Computed values

When a Si atom (in C3H9Si; bonded to 3 C, and to N of the surface) of reacted SiMe3Cl (split into C3H9Si (on N) and Cl (on Si)) on clean β-Si3N4(10-10) slab (coverage 0.76 per nm²) is calculated with r²SCAN ΔSCF on r²SCAN+rVV10 geometries (remark: its lab check passed, but had no case like this; other products may be lower), the Si 2p3/2 binding energy (referenced to the vacuum level of the adsorbate-free surface, calibrated to one measured line) is 105.98 eV, the ΔBE(Si 2p3/2) vs. the substrate peak is -1.41 eV, the initial-state part of BE(Si 2p3/2) − BE(substrate Si 2p3/2) is -1.65 eV and the relaxation contribution to the Si 2p3/2 chemical shift with respect to the substrate peak is 0.24 eV.

When a Si atom (in C4H12NSi; bonded to 2 H and N, and to Si of the surface) of the adsorbed product of the step Si-H* + SiH2(NEt2)2 → Si-SiH2(NEt2)* + HNEt2 on Si0.5Ge0.5(100)(2×1) surface with one hydrogen atom bonded to each end of every dimer (coverage 0.82 per nm²) is calculated with HSE06 ΔSCF on r²SCAN+rVV10 geometries (remark: its lab check passed, but had no case like this; one random arrangement of the alloy; the product may have lower forms), the Si 2p3/2 binding energy (referenced to the vacuum level of the adsorbate-free surface, calibrated to one measured line) is 104.91 eV and the ΔBE(Si 2p3/2) vs. the substrate peak is 0.91 eV.

When a Si atom (in Br3Si; bonded to 3 Br, and to 2 O of the surface) of reacted SiBr4 (split into Br3Si (on Hf and O) and Br (on Hf)) on hydroxyl-covered monoclinic HfO2(-111) with OH densities of 2.3 nm⁻² (terminal) and 2.3 nm⁻² (bridging) (coverage 0.76 per nm²) is calculated with HSE06 ΔSCF on r²SCAN+rVV10 geometries (remark: its lab check passed, but had no case like this; other products may be lower), the Si 2p3/2 binding energy (referenced to the vacuum level of the adsorbate-free surface, calibrated to one measured line) is 108.27 eV.

When a surface Si atom (bonded to 3 O, and to C of the adsorbate; 1.4 Å below the adsorbate-free surface's top heavy atom) beside reacted CF2 (turned into CF3 (with F from the slab, on Si)) on α-cristobalite SiO2(101) with 4.9 F per nm² (coverage 0.61 per nm²) is calculated with HSE06 ΔSCF on r²SCAN+rVV10 geometries (remark: its lab check passed, but had no case like this; other products may be lower), the Si 2p3/2 binding energy (referenced to the vacuum level of the adsorbate-free surface, calibrated to one measured line) is 109.49 eV and the ΔBE(Si 2p3/2) vs. the substrate peak is -0.35 eV.

When a Si atom (in SiH3; bonded to 3 H, and to Si of the surface) of the adsorbed product of the step Si-H* + SiH3(NiPr2) → Si-SiH3* + HNiPr2 on Si(110) with a full monolayer of H, one bound to each top Si atom (coverage 0.80 per nm²) is calculated with HSE06 ΔSCF on r²SCAN+rVV10 geometries (remark: its lab check passed, but had no case like this; the product may have lower forms), the Si 2p3/2 binding energy (referenced to the vacuum level of the adsorbate-free surface, calibrated to one measured line) is 104.75 eV and the ΔBE(Si 2p3/2) vs. the substrate peak is 0.80 eV.